Calculated properties

The tantalum-nitrogen pair (Ta_{Hf}–N_{O}) in monoclinic HfO2 (charge +1, spin 1/2, on the O site with 3 Hf at a mean 2.08 Å, about C1 symmetry, nucleus: Ta with 6 O at 1.94 to 2.17 Å and 1 N at 2.02 Å, part of the defect, 2.02 Å from the atom with the most spin) was studied in DD-PBE0 on HSE06 geometries (remark: transition-metal guests' couplings missed their lab check; this charge is never the stable one; the isotropic part lacks core polarization), where its tantalum-181 axial hyperfine constant (A∥ − a)/2 equals -3.31 MHz.
Within r2SCAN+rVV10, the band of the bend of OH bonded to Hf (mixed with the bend of OH bonded to Hf and Si; one mode per cell) at the reacting site after the step Hf-O-H* + SiCl4 → Hf-O-SiCl3* + HCl (earlier: HfCl4 binds at O-H and loses Cl as HCl, then H2O replaces the grafted group's Cl with OH, releasing HCl (three times)) on Q³ α-cristobalite SiO2(101) surface (4.9 SiOH nm⁻²) (1.6 nm² cell) (remark: the product may have lower forms; less sure, as it couples to atoms that were held) is found to have a band composition (share of the assigned motion) of 39 %.